Compound  Space group  Functional  Cell volume per atom [Å³ per atom]
BaCdPb  P63/mmc  DFT-r2SCAN  35.8